Computed values

Ca3Bi2Sb (P63/mcm), (10-10) surface, 21.5 Å film
functional: vdW-DF-cx
remark: doubtful: it includes the strain energy of another functional's geometry
surface energy per unit area: 0.76 J m⁻²

SnHgSr (P63mc, no. 186), (11-20) facet, 7.4 Å thick film
functional: GGA-PBEsol
surface energy per unit area: 0.74 J m⁻²

IrTiSc (P-62m, no. 189), (10-10) facet, 9.4 Å thick film
functional: r²SCAN
surface energy per unit area: 2.12 J m⁻²

Ti3AsSe3 (P63/m, no. 176), (11-20) facet, 9.8 Å thick film
functional: HSE
remark: doubtful: it includes the strain energy of another functional's geometry
surface energy per unit area: 0.91 J m⁻²

Ca6O5F (C2/m, no. 12), (010) facet, 5.1 Å thick film
functional: AM05
remark: doubtful: it includes the strain energy of another functional's geometry
surface energy per unit area: 1.71 J m⁻²

Ga2GeS (I-42d, no. 122), (110) facet, 7.9 Å thick film
functional: r²SCAN
surface energy per unit area: 0.66 J m⁻²

WRu3 (I4/mmm), (100) surface, 3.8 Å film
functional: MACE-MPA-0 (machine-learned potential)
surface energy per unit area: 2.80 J m⁻²

AlZnAu2Mg (P3m1, no. 156), (11-20) facet, 4.4 Å thick film
functional: PET-OMat-S (machine-learned potential)
surface energy per unit area: 0.77 J m⁻²

Fe6Nb7 μ phase, (10-11) facet, 8.4 Å thick film
functional: MACE-MPA-0 (machine-learned potential)
surface energy per unit area: 2.41 J m⁻²

AlZnAuSc (F-43m, no. 216), (110) facet, 11.4 Å thick film
functional: optB88-vdW
remark: doubtful: it includes the strain energy of another functional's geometry
surface energy per unit area: 1.13 J m⁻²

CdInSbS (R3m), (11-20) surface, 11.0 Å film
functional: MACE-MPA-0+D3(BJ) (machine-learned potential)
surface energy per unit area: 0.46 J m⁻²

Ga2V3 (P4/mbm, no. 127), (100) facet, 9.8 Å thick film
functional: BEEF-vdW
remark: doubtful: it includes the strain energy of another functional's geometry
surface energy per unit area: 2.25 J m⁻²